DFT results

| Compound | Symmetry | Theory | Result |
|---|---|---|---|
| PaOBr | R3̄m, rhombohedral | r²SCAN+rVV10 | spacing between the uppermost valence band and the next one of like spin 0.00 eV |
| Ag2PdCr2S6 | C2/m | r2SCAN | spacing between the uppermost valence band and the next one of like spin 0.03 eV |
| VTaCsS₅ | P1̄, triclinic | r²SCAN+rVV10 | spacing between the uppermost valence band and the next one of like spin 0.28 eV |
| FeAg₂GdO₄ | P3̄m1, trigonal | r²SCAN+U | spacing between the uppermost valence band and the next one of like spin 0.01 eV |
| CuAgCl₆ | P1̄, triclinic | r²SCAN+rVV10 | spacing between the uppermost valence band and the next one of like spin 0.17 eV |
| Fe₂CaI₈ | C2/m, monoclinic | r²SCAN+U+rVV10 | spacing between the uppermost valence band and the next one of like spin 0.01 eV |
| CoLa₂GeO₆ | P2₁/c, monoclinic | r²SCAN+U | spacing between the uppermost valence band and the next one of like spin 0.01 eV |
| MnAgCsTe₂ | Cmme, orthorhombic | r²SCAN+rVV10 | spacing between the uppermost valence band and the next one of like spin 0.00 eV |
| NpAcCe₂O₈ | Pmmm, orthorhombic | r2SCAN | spacing between the uppermost valence band and the next one of like spin 0.18 eV |
| TaTiRa₂O₆ | I4/mmm, tetragonal | r²SCAN+U | spacing between the uppermost valence band and the next one of like spin 2.12 eV |
| Eu₃B₂O₆ | C2/c, monoclinic | r2SCAN | spacing between the uppermost valence band and the next one of like spin 0.00 eV |
| AgCa₅O₆ | C2/m, monoclinic | r2SCAN | spacing between the uppermost valence band and the next one of like spin 0.15 eV |
| TlCrSe₂O₈ | P3̄, trigonal | r2SCAN | spacing between the uppermost valence band and the next one of like spin 0.16 eV |
| Np₃CeRb₄S₈ | R3̄m, rhombohedral | r²SCAN+rVV10 | spacing between the uppermost valence band and the next one of like spin 0.14 eV; energy separation between the spin-up and spin-down valence-band maxima 2.31 eV |
| NpK₃Sb₂Se₆ | C2/m, monoclinic | r²SCAN+rVV10 | spacing between the uppermost valence band and the next one of like spin 0.10 eV |
| FeTlS₂ | C2/m, monoclinic | r2SCAN | spacing between the uppermost valence band and the next one of like spin 0.06 eV |